Co₅KS₈ (space group C2/m) by r2SCAN => stiffness coefficient c44 49.6 GPa, stiffness coefficient c55 30.7 GPa, stiffness coefficient c66 53.0 GPa, stiffness coefficient c15 6.7 GPa, stiffness coefficient c25 7.1 GPa, stiffness coefficient c35 20.6 GPa
InGeF₃ (space group P2₁/m) by r2SCAN+rVV10 => stiffness coefficient c11 30.6 GPa, stiffness coefficient c12 16.3 GPa, stiffness coefficient c13 6.4 GPa, stiffness coefficient c22 34.4 GPa, stiffness coefficient c23 4.5 GPa, stiffness coefficient c33 27.1 GPa
YLa₂SbO₇ (space group Imma) by r2SCAN => stiffness coefficient c11 240 GPa, stiffness coefficient c12 93.7 GPa, stiffness coefficient c13 97.0 GPa, stiffness coefficient c22 296 GPa, stiffness coefficient c23 123 GPa, stiffness coefficient c33 251 GPa
Ca₂As₃ (space group P2/c) by r2SCAN => stiffness coefficient c11 80.6 GPa, stiffness coefficient c12 36.6 GPa, stiffness coefficient c13 21.3 GPa, stiffness coefficient c22 87.1 GPa, stiffness coefficient c23 21.9 GPa, stiffness coefficient c33 87.1 GPa
W₄VNb₅ (space group P4/mmm) by r2SCAN => stiffness coefficient c11 343 GPa, stiffness coefficient c12 139 GPa, stiffness coefficient c13 147 GPa, stiffness coefficient c33 314 GPa, stiffness coefficient c44 45.3 GPa, stiffness coefficient c66 54.6 GPa
Rh₃Ca₂O₈ (space group C2/m) by r2SCAN => stiffness coefficient c11 186 GPa, stiffness coefficient c12 81.6 GPa, stiffness coefficient c13 97.5 GPa, stiffness coefficient c22 253 GPa, stiffness coefficient c23 111 GPa, stiffness coefficient c33 223 GPa
Nb6Al7 (space group R-3m) by r2SCAN => stiffness coefficient c11 289 GPa, stiffness coefficient c12 91.8 GPa, stiffness coefficient c13 87.4 GPa, stiffness coefficient c33 305 GPa, stiffness coefficient c44 92.6 GPa, stiffness coefficient c14 -6.1 GPa
Tb3ONSe2 (space group C2/m) by r2SCAN => stiffness coefficient c44 57.1 GPa, stiffness coefficient c55 29.0 GPa, stiffness coefficient c66 52.8 GPa, stiffness coefficient c15 11.2 GPa, stiffness coefficient c25 8.1 GPa, stiffness coefficient c35 22.5 GPa
C11H14ClN3O2S (space group P-1) by r2SCAN+rVV10 => stiffness coefficient c24 -0.8 GPa, stiffness coefficient c25 0.5 GPa, stiffness coefficient c26 -0.1 GPa, stiffness coefficient c34 0.2 GPa, stiffness coefficient c35 -0.3 GPa, stiffness coefficient c36 2.4 GPa
NiHo₂B₄O₁₀ (space group P2₁/c) by r2SCAN+U => stiffness coefficient c11 384 GPa, stiffness coefficient c12 125 GPa, stiffness coefficient c13 124 GPa, stiffness coefficient c22 355 GPa, stiffness coefficient c23 136 GPa, stiffness coefficient c33 431 GPa
MoNb₂O₈ (space group P1) by r2SCAN => stiffness coefficient c11 260 GPa, stiffness coefficient c12 60.8 GPa, stiffness coefficient c13 138 GPa, stiffness coefficient c22 193 GPa, stiffness coefficient c23 81.8 GPa, stiffness coefficient c33 305 GPa
PtIrLa₂ (space group P3̄m1) by r2SCAN => stiffness coefficient c11 129 GPa, stiffness coefficient c12 81.9 GPa, stiffness coefficient c13 70.4 GPa, stiffness coefficient c33 139 GPa, stiffness coefficient c44 30.9 GPa, stiffness coefficient c14 6.3 GPa